Calculated properties

r²SCAN+rVV10 on rev-vdW-DF2 geometries gives an ordered monolayer of the amine C8H19N (R-NH2 → RNH2*, R = octyl) on bare Re(0001) (remark: this kind of calculation missed its lab check) a packing density with the lowest energy per molecule (out of 3.81, 4.36 and 5.08) of 3.81 molecules/nm².

optB88-vdW on rev-vdW-DF2 geometries gives an ordered monolayer of the carboxylic acid C12H22O2 (R-COOH → RCOO* + ½ H2, R = undec-10-enyl) on (0001) face of bare cobalt (remark: this kind of calculation missed its lab check) a packing density with the lowest energy per molecule (out of 3.81, 4.76 and 5.44) of 4.76 molecules/nm².

r²SCAN+rVV10 on rev-vdW-DF2 geometries gives an ordered monolayer of the amine C6H7N (R-NH2 → RNH2*, R = phenyl) on pristine m-ZrO₂(1̄11) (remark: this kind of calculation missed its lab check) a packing density with the lowest energy per molecule (out of 2.25 and 4.51) of 2.25 molecules/nm².

optB88-vdW on rev-vdW-DF2 geometries gives an ordered monolayer of the alkyne C10H18 (R-C≡CH → RCC* + ½ H2, R = octyl) on (111) face of bare rhodium (remark: this kind of calculation missed its lab check) a packing density with the lowest energy per molecule (out of 4.02, 4.6 and 5.36) of 4.02 molecules/nm².

BEEF-vdW on rev-vdW-DF2 geometries predicts that an ordered monolayer of the phosphonic acid C4H11O3P (R-PO(OH)2 → RPO3* + H2, R = butyl) on bare Ag(111) (remark: this kind of calculation missed its lab check) has a packing density with the lowest energy per molecule (out of 3.47, 3.97 and 4.63) of 3.47 molecules/nm².

rev-vdW-DF2 gives an ordered monolayer of the sulfonic acid C10H5F17O3S (R-SO3H → RSO3* + ½ H2, R = 1H,1H,2H,2H-perfluorodecyl) on (110) face of bare tantalum (remark: this kind of calculation missed its lab check) a packing density with the lowest energy per molecule (out of 2.61, 3.26 and 3.72) of 3.26 molecules/nm².

optB88-vdW on rev-vdW-DF2 geometries predicts that an ordered monolayer of the carboxylic acid C13H26O2 (R-COOH → RCOO* + H*, R = dodecyl, H* on a surface anion) on bare β-Ga₂O₃(010) (remark: this kind of calculation missed its lab check) has a packing density with the lowest energy per molecule (out of 1.46, 2.91 and 4.37) of 1.46 molecules/nm².

rev-vdW-DF2 predicts that an ordered monolayer of the thiol C12H26S (R-SH → RS* + H*, R = dodecyl, H* on a surface anion) on bare α-Al₂O₃(11̄02) slab (remark: this kind of calculation missed its lab check) has a packing density with the lowest energy per molecule (out of 2.74 and 4.11) of 4.11 molecules/nm².

r²SCAN+rVV10 on rev-vdW-DF2 geometries gives an ordered monolayer of the phosphonic acid C6H6F9O3P (R-PO(OH)2 → RPO3H* + H*, R = 1H,1H,2H,2H-perfluorohexyl, H* on a surface anion) on clean AlN(101̄0) surface (remark: this kind of calculation missed its lab check; at one density or more, protons moved, so the layer isn't quite the equation's product) a packing density with the lowest energy per molecule (out of 2.16, 2.59 and 3.24) of 2.16 molecules/nm².